## CH3OH* + F* → CH3O* + HF* on Mo(321)
harmonic transition-state theory on RPBE//rev-vdW-DF2 results
log10 of the forward rate constant in s⁻¹ at 200 °C, per site at unit coverages: 5.5
log10 of the forward rate constant in s⁻¹ at 300 °C, per site at unit coverages: 6.7
log10 of the forward rate constant in s⁻¹ at 400 °C, per site at unit coverages: 7.6
log10 kb (s⁻¹ per site, unit coverages) at 300 °C: 9.0

## CH2C(C)CH* + O* → CH2C(C)C* + OH* on Ru(10-15)
harmonic transition-state theory on optB88-vdW//rev-vdW-DF2 results
remark: the same calculation in rev-vdW-DF2 missed its lab check on barriers
log10 of the forward rate constant in s⁻¹ at 200 °C, per site at unit coverages: -3.1
log10 of the forward rate constant in s⁻¹ at 300 °C, per site at unit coverages: -0.2
log10 of the forward rate constant in s⁻¹ at 400 °C, per site at unit coverages: 1.8
log10 kb (s⁻¹ per site, unit coverages) at 300 °C: 2.2

## reaction Rh(CH2CHCH2)3* + H* → Rh(CH2CHCH2)2* + CH3CHCH2* on Rh(111) precovered with 12.7 H per nm², 1.57 nm² cell
harmonic transition-state theory on rev-vdW-DF2 results
remark: this method missed its lab check on clean surfaces' barriers; the path may rise further; only an estimate, as no saddle converged; may be too fast, as any rise to the separated fragments isn't counted
log10 of the forward rate constant in s⁻¹ at 200 °C, per site at unit coverages: 7.2
log10 of the forward rate constant in s⁻¹ at 300 °C, per site at unit coverages: 8.0
log10 of the forward rate constant in s⁻¹ at 400 °C, per site at unit coverages: 8.6